Computed values

MnIr2Al3 (space group P4/mmm)
functional: DFT-HSE06
remark: doubtful: it relaxed to a cell whose proportions differ from the given one's by over 8%
compression modulus: 145 GPa

BeCsBr<sub>3</sub> (space group Cmc2<sub>1</sub>)
functional: PBEsol+D3(BJ)
directional harmonic mean hole mass ⟨1/m<sub>h</sub>*⟩⁻¹: 1.670 m0

NbSc<sub>2</sub>LiO<sub>6</sub> (space group R3), (0001) in-plane biaxial strain of +3%
functional: MACE-MPA-0 (machine-learned potential)
E<sub>strain</sub>: 18.04 meV atom⁻¹
mean in-plane normal stress in the tension-positive convention: 7.754 GPa

Al<sub>2</sub>Co<sub>3</sub>Ti (space group P4/mmm)
functional: DFT-r2SCAN
mean density of states in a window of roughly ±0.2 eV centred on E<sub>F</sub>: 0.380 states/eV per atom
spin polarization near E<sub>F</sub>: 63.80 %
highest spin magnetic moment among all atomic sites: 0.771 Bohr magnetons